Simulation summary

Task: estimate the the study of a defect (r2SCAN, along one configuration coordinate) result for Li at the Mg position ($\mathrm{Li_{Mg}}$) in Mg$_6$NiO$_8$ [Fm$\bar{3}$m].
Answer: defect's Huang-Rhys factor 9.4 and room-temperature width of the acceptor's emission band 0.535 eV

Q: What does derived from HSE06, and from the study of self-trapping (r2SCAN, with the carrier's self-interaction removed), with any spin-orbit correction give for wadeite-type O$_9$Rb$_2$Si$_3$Sn?
A: The calculated band gap, with any spin-orbit shift, less the depth of the self-trapped electron's level is 3.57 eV.

Task: estimate the r2SCAN result for the (110) surface of CaNi5Zn7 [Imm2] (no spin).
Answer: surface energy 1.47 J/m²

Q: What does derived from HSE06, and from the study of a defect (r2SCAN, against HSE06's band edges) give for a H interstitial ($\mathrm{H_{i}}$) in double perovskite Ba$_2$O$_6$SbY [Fm$\bar{3}$m]?
A: The formation energy of H⁺ at hydrogen's donor level is 2.65 eV.

Task: estimate the r2SCAN result for GdRhAl [Pnma] (remark: the magnetic order is undecided).
Answer: largest atomic moment 7.08 μB, magnetisation 0.00 T, size of the spin polarisation at Fermi level 0.00 % and lead of parallel spins over the best other order -4 meV per magnetic atom

Q: What does r2SCAN+rVV10 give for Cl$_8$MgNa$_6$ Suzuki phase (100)?
A: The semilocal electron affinity is 1.21 eV and the semilocal ionisation energy is 7.28 eV.

Q: What does r2SCAN+rVV10 give for AsS$_4$Sc$_5$ [Immm] (remark: 100% if the elements aren't told apart)?
A: The share of the equilibrium shape on its main form of face is 67 %.

Q: What does optB86b-vdW give for As$_2$STe$_2$ [R$\bar{3}$m]?
A: The volume is 25.5 Å³ per atom.